Computed values

At the HSE06 level, a regular C-C bond with added N near the interface of SiO2 on the polar faces of 4H-SiC (model 4) (1.1 Å into the 4H-SiC from interface 1, the Si face, (0001), of 4H-SiC against SiO2) (remark: one site in one model; the passivant doesn't stay bonded at the defect; the defect moves or rebonds away from this site; includes a wider rearrangement of the stack; not checked against measurements) shows an energy of the passivation reaction with atoms taken from or returned to N2 molecules, for a Fermi level in the middle of the 4H-SiC band gap (negative when exothermic) of 1.35 eV and an energy of passivation by NH3 with release of 3/2 H2 (exothermic if negative), Fermi level at mid-gap of 4H-SiC of 2.46 eV.